Simulation summary

Calculations on cleavage on the (100) plane of InAs (space group F-43m) (cut between atomic planes 1.53 Å apart, with In outermost on one side and As on the other) with r2SCAN meta-GGA (remark: not checked against measurements; the clean faces are a reconstruction, which may need heat to form; may depend on the slab's thickness) yield an ideal work of separation to form two surfaces relaxed with (1×1) periodicity of 2.62 J m-2.
Calculations on cleavage through a sheet of Y on Ru sites in the (0001) plane of elemental ruthenium (space group P63/mmc) (3.95 Y per nm² or 1 per 4 primitive cells of the plane, neutral cell, cut between atomic planes 2.13 Å apart) with r²SCAN+rVV10 on r²SCAN geometries (remark: not checked against measurements) yield an ideal work of separation to form two relaxed surfaces of 4.72 J m-2.